[AMSET without the carriers' screening of phonons (r²SCAN's bands fitted to HSE06's, with spin-orbit coupling)] LuAl₃C₃ in P6₃/mmc, #194: AMSET-calculated hole mobility μh at 900 K = 17 cm² V⁻¹ s⁻¹, peak thermoelectric power factor (PF) for holes calculated with AMSET at 900 K = 6.1 μW/(cm K²), thermoelectric power from AMSET for 10¹⁹ holes/cm³ at 900 K = 329 μV/K, dimensionless figure of merit at 900 K, optimized over hole concentration, for an assumed phonon thermal conductivity = 0.42, hole mobility μh at 900 K along the second-highest-mobility axis (AMSET) = 7 cm² V⁻¹ s⁻¹, hole POP scattering rate at 900 K (undoped crystal) = 239.6 per ps
[AMSET without the carriers' screening of phonons (r²SCAN's bands fitted to HSE06's, with spin-orbit coupling)] Zn₅In₂S₈ in I4̄m2, #119: AMSET-calculated hole mobility μh at 900 K = 2 cm² V⁻¹ s⁻¹, peak thermoelectric power factor (PF) for holes calculated with AMSET at 900 K = 6.9 μW/(cm K²), thermoelectric power from AMSET for 10¹⁹ holes/cm³ at 900 K = 555 μV/K, dimensionless figure of merit at 900 K, optimized over hole concentration, for an assumed phonon thermal conductivity = 0.50, hole mobility μh at 900 K along the second-highest-mobility axis (AMSET) = 2 cm² V⁻¹ s⁻¹, hole POP scattering rate at 900 K (undoped crystal) = 531.8 per ps
[AMSET without the carriers' screening of phonons (r²SCAN's bands fitted to HSE06's, with spin-orbit coupling)] Zn₅TeSe₄ in I4̄m2, #119: AMSET-calculated hole mobility μh at 900 K = 7 cm² V⁻¹ s⁻¹, peak thermoelectric power factor (PF) for holes calculated with AMSET at 900 K = 16.0 μW/(cm K²), thermoelectric power from AMSET for 10¹⁹ holes/cm³ at 900 K = 468 μV/K, dimensionless figure of merit at 900 K, optimized over hole concentration, for an assumed phonon thermal conductivity = 0.70, hole mobility μh at 900 K along the second-highest-mobility axis (AMSET) = 11 cm² V⁻¹ s⁻¹, hole POP scattering rate at 900 K (undoped crystal) = 242.3 per ps
[AMSET without the carriers' screening of phonons (r²SCAN's bands fitted to HSE06's, without spin-orbit coupling)] LaAgOTe in P4/nmm, #129, temperature: 900, bands: hse06, carriers: holes, doping: 19: AMSET-calculated hole mobility μh at 900 K = 6 cm² V⁻¹ s⁻¹, hole mobility μh at 900 K along the second-highest-mobility axis (AMSET) = 8 cm² V⁻¹ s⁻¹, relative contribution of polar optical phonons to hole scattering in the pure crystal at 900 K = 97 %, hole POP scattering rate at 900 K (undoped crystal) = 448.5 per ps, hole drift mobility μ computed using AMSET at a carrier density of 10¹⁹ cm⁻³ and 900 K = 6 cm² V⁻¹ s⁻¹, AMSET electrical conductivity at 900 K for a hole concentration of 10¹⁹ cm⁻³ = 9 S/cm
[AMSET without the carriers' screening of phonons (r²SCAN's bands fitted to HSE06's, with spin-orbit coupling)] RbCaAs in P4/nmm, #129: AMSET-calculated hole mobility μh at 900 K = 0.0 cm² V⁻¹ s⁻¹, peak thermoelectric power factor (PF) for holes calculated with AMSET at 900 K = 1.6 μW/(cm K²), thermoelectric power from AMSET for 10¹⁹ holes/cm³ at 900 K = 672 μV/K, dimensionless figure of merit at 900 K, optimized over hole concentration, for an assumed phonon thermal conductivity = 0.14, hole mobility μh at 900 K along the second-highest-mobility axis (AMSET) = 0.0 cm² V⁻¹ s⁻¹, hole POP scattering rate at 900 K (undoped crystal) = 1570.5 per ps
[AMSET without the carriers' screening of phonons (r²SCAN's bands fitted to HSE06's, with spin-orbit coupling)] PbLa₂S₄ in I4̄2d, #122: AMSET-calculated hole mobility μh at 900 K = 2 cm² V⁻¹ s⁻¹, peak thermoelectric power factor (PF) for holes calculated with AMSET at 900 K = 7.5 μW/(cm K²), thermoelectric power from AMSET for 10¹⁹ holes/cm³ at 900 K = 572 μV/K, dimensionless figure of merit at 900 K, optimized over hole concentration, for an assumed phonon thermal conductivity = 0.58, hole mobility μh at 900 K along the second-highest-mobility axis (AMSET) = 2 cm² V⁻¹ s⁻¹, hole POP scattering rate at 900 K (undoped crystal) = 659.2 per ps
[AMSET without the carriers' screening of phonons (r²SCAN's bands fitted to HSE06's, with spin-orbit coupling)] Mg₆Se₅S in C2/m, #12: AMSET-calculated hole mobility μh at 900 K = 3 cm² V⁻¹ s⁻¹, peak thermoelectric power factor (PF) for holes calculated with AMSET at 900 K = 7.9 μW/(cm K²), thermoelectric power from AMSET for 10¹⁹ holes/cm³ at 900 K = 519 μV/K, dimensionless figure of merit at 900 K, optimized over hole concentration, for an assumed phonon thermal conductivity = 0.50, hole mobility μh at 900 K along the second-highest-mobility axis (AMSET) = 3 cm² V⁻¹ s⁻¹, hole POP scattering rate at 900 K (undoped crystal) = 572.2 per ps
[AMSET without the carriers' screening of phonons (r²SCAN's bands fitted to HSE06's, with spin-orbit coupling)] Al2CS in I-42d: AMSET-calculated hole mobility μh at 900 K = 6 cm² V⁻¹ s⁻¹, peak thermoelectric power factor (PF) for holes calculated with AMSET at 900 K = 27.2 μW/(cm K²), thermoelectric power from AMSET for 10¹⁹ holes/cm³ at 900 K = 575 μV/K, dimensionless figure of merit at 900 K, optimized over hole concentration, for an assumed phonon thermal conductivity = 1.28, hole mobility μh at 900 K along the second-highest-mobility axis (AMSET) = 7 cm² V⁻¹ s⁻¹, hole POP scattering rate at 900 K (undoped crystal) = 251.9 per ps
[AMSET without the carriers' screening of phonons (r²SCAN's bands fitted to HSE06's, with spin-orbit coupling)] MgZn₂Te₃ in Cc, #9: AMSET-calculated hole mobility μh at 900 K = 15 cm² V⁻¹ s⁻¹, peak thermoelectric power factor (PF) for holes calculated with AMSET at 900 K = 13.8 μW/(cm K²), thermoelectric power from AMSET for 10¹⁹ holes/cm³ at 900 K = 436 μV/K, dimensionless figure of merit at 900 K, optimized over hole concentration, for an assumed phonon thermal conductivity = 0.81, hole mobility μh at 900 K along the second-highest-mobility axis (AMSET) = 15 cm² V⁻¹ s⁻¹, hole POP scattering rate at 900 K (undoped crystal) = 162.6 per ps
[AMSET without the carriers' screening of phonons (r²SCAN's bands fitted to HSE06's, with spin-orbit coupling)] LiZnPS4 in I-4: AMSET-calculated hole mobility μh at 900 K = 2 cm² V⁻¹ s⁻¹, peak thermoelectric power factor (PF) for holes calculated with AMSET at 900 K = 3.9 μW/(cm K²), thermoelectric power from AMSET for 10¹⁹ holes/cm³ at 900 K = 528 μV/K, dimensionless figure of merit at 900 K, optimized over hole concentration, for an assumed phonon thermal conductivity = 0.30, hole mobility μh at 900 K along the second-highest-mobility axis (AMSET) = 2 cm² V⁻¹ s⁻¹, hole POP scattering rate at 900 K (undoped crystal) = 588.5 per ps
[AMSET, without screening, in r²SCAN with spin-orbit coupling] Mg₄TiN₄ in Cmcm, #63, temperature: 900, carriers: holes, doping: 19: AMSET-calculated hole mobility μh at 900 K = 1 cm² V⁻¹ s⁻¹, thermoelectric power from AMSET for 10¹⁹ holes/cm³ at 900 K = 621 μV/K, peak thermoelectric power factor (PF) for holes calculated with AMSET at 900 K = 6.2 μW/(cm K²)
[AMSET without the carriers' screening of phonons (r²SCAN's bands fitted to HSE06's, with spin-orbit coupling)] HfSnO₃ in R3̄, #148: AMSET-calculated hole mobility μh at 900 K = 7 cm² V⁻¹ s⁻¹, peak thermoelectric power factor (PF) for holes calculated with AMSET at 900 K = 2.4 μW/(cm K²), thermoelectric power from AMSET for 10¹⁹ holes/cm³ at 900 K = 331 μV/K, dimensionless figure of merit at 900 K, optimized over hole concentration, for an assumed phonon thermal conductivity = 0.19, hole mobility μh at 900 K along the second-highest-mobility axis (AMSET) = 9 cm² V⁻¹ s⁻¹, hole POP scattering rate at 900 K (undoped crystal) = 396.5 per ps
[AMSET without the carriers' screening of phonons (r²SCAN's bands fitted to HSE06's, with spin-orbit coupling)] Al₂GeTe in I4̄2d, #122: AMSET-calculated hole mobility μh at 900 K = 37 cm² V⁻¹ s⁻¹, peak thermoelectric power factor (PF) for holes calculated with AMSET at 900 K = 41.6 μW/(cm K²), thermoelectric power from AMSET for 10¹⁹ holes/cm³ at 900 K = 455 μV/K, dimensionless figure of merit at 900 K, optimized over hole concentration, for an assumed phonon thermal conductivity = 1.48, hole mobility μh at 900 K along the second-highest-mobility axis (AMSET) = 39 cm² V⁻¹ s⁻¹, hole POP scattering rate at 900 K (undoped crystal) = 69.7 per ps
[AMSET without the carriers' screening of phonons (r²SCAN's bands fitted to HSE06's, with spin-orbit coupling)] Tl2CdSnTe4 in I-42m, temperature: 900, bands: hse06, carriers: holes, doping: 19: AMSET-calculated hole mobility μh at 900 K = 11 cm² V⁻¹ s⁻¹, hole mobility μh at 900 K along the second-highest-mobility axis (AMSET) = 14 cm² V⁻¹ s⁻¹, relative contribution of polar optical phonons to hole scattering in the pure crystal at 900 K = 94 %, hole POP scattering rate at 900 K (undoped crystal) = 301.6 per ps, hole drift mobility μ computed using AMSET at a carrier density of 10¹⁹ cm⁻³ and 900 K = 11 cm² V⁻¹ s⁻¹, AMSET electrical conductivity at 900 K for a hole concentration of 10¹⁹ cm⁻³ = 17 S/cm
[AMSET, without screening, in r²SCAN with spin-orbit coupling] FeSi₄P₄ in P1, #1, temperature: 900, carriers: holes, doping: 19: AMSET-calculated hole mobility μh at 900 K = 6 cm² V⁻¹ s⁻¹, thermoelectric power from AMSET for 10¹⁹ holes/cm³ at 900 K = 638 μV/K, peak thermoelectric power factor (PF) for holes calculated with AMSET at 900 K = 33.8 μW/(cm K²)
[AMSET without the carriers' screening of phonons (r²SCAN's bands fitted to HSE06's, with spin-orbit coupling)] RbBi₄Se₇ in C2/m, #12: AMSET-calculated hole mobility μh at 900 K = 1 cm² V⁻¹ s⁻¹, peak thermoelectric power factor (PF) for holes calculated with AMSET at 900 K = 4.2 μW/(cm K²), thermoelectric power from AMSET for 10¹⁹ holes/cm³ at 900 K = 479 μV/K, dimensionless figure of merit at 900 K, optimized over hole concentration, for an assumed phonon thermal conductivity = 0.32, hole mobility μh at 900 K along the second-highest-mobility axis (AMSET) = 1 cm² V⁻¹ s⁻¹, hole POP scattering rate at 900 K (undoped crystal) = 629.2 per ps
[AMSET without the carriers' screening of phonons (r²SCAN's bands fitted to HSE06's, with spin-orbit coupling)] Cu3NbTe2Se2 in Cmm2: AMSET-calculated hole mobility μh at 900 K = 113 cm² V⁻¹ s⁻¹, peak thermoelectric power factor (PF) for holes calculated with AMSET at 900 K = 25.4 μW/(cm K²), thermoelectric power from AMSET for 10¹⁹ holes/cm³ at 900 K = 392 μV/K, dimensionless figure of merit at 900 K, optimized over hole concentration, for an assumed phonon thermal conductivity = 1.37, hole mobility μh at 900 K along the second-highest-mobility axis (AMSET) = 102 cm² V⁻¹ s⁻¹, hole POP scattering rate at 900 K (undoped crystal) = 20.5 per ps
[AMSET without the carriers' screening of phonons (r²SCAN's bands fitted to HSE06's, with spin-orbit coupling)] AgMg₂GaSe₄ in I4̄2m, #121: AMSET-calculated hole mobility μh at 900 K = 2 cm² V⁻¹ s⁻¹, peak thermoelectric power factor (PF) for holes calculated with AMSET at 900 K = 5.4 μW/(cm K²), thermoelectric power from AMSET for 10¹⁹ holes/cm³ at 900 K = 568 μV/K, dimensionless figure of merit at 900 K, optimized over hole concentration, for an assumed phonon thermal conductivity = 0.39, hole mobility μh at 900 K along the second-highest-mobility axis (AMSET) = 2 cm² V⁻¹ s⁻¹, hole POP scattering rate at 900 K (undoped crystal) = 446.0 per ps
[AMSET without the carriers' screening of phonons (r²SCAN's bands fitted to HSE06's, with spin-orbit coupling)] Ca₃BN₃ in P4/mmm, #123: AMSET-calculated hole mobility μh at 900 K = 3 cm² V⁻¹ s⁻¹, peak thermoelectric power factor (PF) for holes calculated with AMSET at 900 K = 5.5 μW/(cm K²), thermoelectric power from AMSET for 10¹⁹ holes/cm³ at 900 K = 482 μV/K, dimensionless figure of merit at 900 K, optimized over hole concentration, for an assumed phonon thermal conductivity = 0.40, hole mobility μh at 900 K along the second-highest-mobility axis (AMSET) = 5 cm² V⁻¹ s⁻¹, hole POP scattering rate at 900 K (undoped crystal) = 593.7 per ps